DFT results

crystal  symmetry  system  functional  remark  ΔE_f [eV]
PtBaSi3  I4mm, No. 107  neutral interstitial platinum, 25-atom cell, chemical potentials of the pure elements  PET-OMat-S (machine-learned potential)  -  0.92
PtPdSi  I-4m2  neutral Pd-on-Pt antisite, 24-atom cell, from the pure elements  AM05  doubtful: it includes the strain energy of another functional's geometry  0.17
Nb2YLaO8  C2, No. 5  neutral lanthanum on the niobium site (site 1 of 2), 24-atom cell, chemical potentials of the pure elements  SevenNet-0 (machine-learned potential)  -  3.07
ordered W0.75Mo0.25STe  P3m1, No. 156  neutral tellurium vacancy (site 2 of 4), 36-atom cell, chemical potentials of the pure elements  PBE  doubtful: it includes the strain energy of another functional's geometry  1.20
Mg2Zn5O7  R3m  neutral Zn vacancy (site 1 of 5), 42-atom cell, from the pure elements  PBE  -  5.45
NbHf3O8  Pmm2, No. 25  neutral oxygen vacancy (site 4 of 6), 24-atom cell, chemical potentials of the pure elements  PBE  -  4.51
Al3CuNi2  Cmmm, No. 65  neutral nickel on the copper site, 24-atom cell, chemical potentials of the pure elements  RPBE  doubtful: it includes the strain energy of another functional's geometry  -0.94
ScGaN2  P3m1  neutral Ga vacancy, 36-atom cell, from the pure elements  AM05  doubtful: it includes the strain energy of another functional's geometry  7.24
ordered Sc0.5In0.5N  R-3m, No. 166  neutral nitrogen vacancy, -2% biaxial strain in the (0001) plane (cubic {111}), 28-atom supercell, referenced to the pure elements  PET-OMat-S (machine-learned potential)  -  2.28
FeNaN  Cmc21, No. 36  neutral iron vacancy, biaxial ε_∥ = -1%, (10-10) plane in the ordered lattice's basis, cell size 24 atoms, μ_i at pure-element values  PBE  doubtful  1.62
ordered AlP0.25As0.75  Pmm2, No. 25  neutral phosphorus vacancy, 32-atom cell, chemical potentials of the pure elements  r²SCAN  doubtful: it includes the strain energy of another functional's geometry  4.96
KTaO3  Pm-3m  neutral K vacancy, 35-atom cell, from the pure elements  r²SCAN  -  4.94
Ge2SSe  -  neutral Ge vacancy (5-fold site) in a sheet, 36-atom cell, from the pure elements  PET-OMat-S (machine-learned potential)  doubtful: it relaxed to a cell whose proportions differ from the given one's by over 8%  1.05
demicheleite-(Cl) (BiSCl)  -  neutral sulfur on the chlorine site, 24-atom cell, chemical potentials of the pure elements  SevenNet-0+D3(BJ) (machine-learned potential)  -  1.58
Bi2SbTe3  P3m1, No. 156  neutral antimony on the bismuth site (site 2 of 4), 36-atom cell, chemical potentials of the pure elements  SevenNet-0+D3(BJ) (machine-learned potential)  -  0.24
ordered CdS0.75Se0.25  P3m1, No. 156  neutral selenium on the sulfur site (site 2 of 3), 32-atom cell, chemical potentials of the pure elements  PET-OMAD-S (machine-learned potential)  -  0.16